{"formula": "MnZrS₃ (100) surface", "sg": "#11", "case": "slab thickness = 13.9 Å", "xc": "HSE06", "max. atomic spin moment ms [μB]": 4.466}
{"formula": "In₄AlP₂As₃ (010) surface", "sg": "#8", "case": "slab thickness = 8.4 Å", "xc": "HSE06", "ionization potential (IP) [eV]": 5.58}